{"compound": "SrZnSnSe4", "space_group": "#43", "system": "(311) surface plane", "method": "r²SCAN+rVV10", "surface energy σ [J/m2]": 0.55}
{"compound": "CdAl4As4S", "space_group": "#8", "system": "(11-4) surface plane", "method": "DFT (r2SCAN)", "surface energy σ [J/m2]": 0.77}
{"compound": "SmFe2Ge2", "space_group": "#139", "system": "(103) surface plane", "method": "DFT (r2SCAN)", "surface energy σ [J/m2]": 1.22}
{"compound": "CdIn4I6", "space_group": "P4/mnc", "system": "(112) surface", "method": "DFT (r2SCAN)", "surface energy σ [J/m2]": 0.11}